r2SCAN meta-GGA gives RuBa₃O₅ (P4/mmm) a formation energy of -2.1 eV per atom.
G0W0@r2SCAN predicts that Ba₄Sb₂O₉ (C2/c) (start: r²SCAN) has a min. E_g^dir (G0W0, r2SCAN start) of 3.34 eV and a minimum direct gap minus fundamental gap from G0W0 on top of r2SCAN of 0.02 eV.
r2SCAN+rVV10 gives phosphonium bromide (P4/nmm) an atomic volume of 13 A^3/atom.
HSE06 hybrid DFT gives MoCuF₅ (C2/c) a net spin moment of 0.0 μB/atom.
GGA-PBEsol predicts that a (130) slab of AlW₂B₂ (Cmmm) has a surface energy of 2.6 J/m².
r2SCAN meta-GGA predicts that AlGa₅Mo₁₂Ta₆B₂₄ (P6̄2m) has an atomic volume of 11 A^3/atom.
r2SCAN meta-GGA gives SnAg₂SrO₄ (I4/mmm) a mass per unit volume of 7.06 g cm⁻³, an E_compound − E_competing phases of 342 meV atom⁻¹, an atomization energy per atom of 4.03 eV per atom and an electronic DOS g(E_F) of 0.16 per eV per atom.
r2SCAN meta-GGA gives Al₂NiTc₂Cr₄B₆ (Cmmm) an atomic volume of 10 A^3/atom.
r2SCAN meta-GGA predicts that tetragonal scheelite bismuth orthovanadate (I4₁/a) has a computed band gap of 2.4 eV.
r2SCAN+U gives MoMn₂MgO₆ (Pna2₁) a net spin moment of 0.0 μB/atom.
r2SCAN meta-GGA predicts that Na2Ni3TiO6 (C2/m) has an atomic volume of 10 A^3/atom.
r2SCAN meta-GGA gives NiCrC (Pmn2₁) a largest site-resolved magnetic moment of 2.18 μB, a magnetization of 0.00 T, a magnitude of the spin polarization at the Fermi level of 0.00 % and an energy gain of the FM state over the most stable alternative spin configuration of -33 meV per magnetic atom.